## LiO3Sc2 [Cmmm]
linear response in r2SCAN results
electron-phonon coupling parameter λel-ph: 0.46

## BeCo3Si4 [R-3m]
linear response in PBEsol results
electron-phonon coupling parameter λel-ph: 0.36

## S3Sc4 [Cmmm]
linear response in r2SCAN results
electron-phonon coupling parameter λel-ph: 0.36

## fluorite-type Ga2Pt
linear response in r2SCAN results
electron-phonon coupling parameter λel-ph: 0.69

## Nb6C5H [C2/m]
linear response in r2SCAN results
electron-phonon coupling parameter λel-ph: 0.73

## Al3B8 [P6/mmm], spin-orbit: if heavy
linear response in r2SCAN results
electron-phonon coupling parameter λel-ph: 0.48

## YB [R-3m]
linear response in r2SCAN results
electron-phonon coupling parameter λel-ph: 0.64

## Ti4SiC3 [P63/mmc]
linear response in r2SCAN results
electron-phonon coupling parameter λel-ph: 0.49

## C8Nb [P6/mmm]
linear response in PBEsol results
electron-phonon coupling parameter λel-ph: 0.50

## RaThHg2Pb2 [P-6m2]
linear response in PBEsol results
electron-phonon coupling parameter λel-ph: 0.09

## Ti5ON4 [I4/m]
linear response in PBEsol results
electron-phonon coupling parameter λel-ph: 0.65

## Ga2NdZn2 [I4/mmm]
linear response in r2SCAN results
electron-phonon coupling parameter λel-ph: 0.33

## titanium(III) oxide [C2/m], spin-orbit: if heavy
linear response in r2SCAN results
electron-phonon coupling parameter λel-ph: 0.47

## AsSSc [P3m1], spin-orbit: if heavy
linear response in r2SCAN results
electron-phonon coupling parameter λel-ph: 0.36

## C6Nb5Sc [P-3m1], spin-orbit: if heavy
linear response in r2SCAN results
electron-phonon coupling parameter λel-ph: 0.86

## Al4CoSi [I4/mcm], spin-orbit: if heavy
linear response in r2SCAN results
electron-phonon coupling parameter λel-ph: 0.52